Calculated properties

We ran evGW@r2SCAN on a B-on-C substitution (B(C)) in hexagonal BaZnCO3F2 in P63/m (B doping level: 16.7%) and found that its calculated widest band gap in the vicinity of the Fermi level is 5.080 eV and its calculated E_gap (HOMO-LUMO) is 3.659 eV.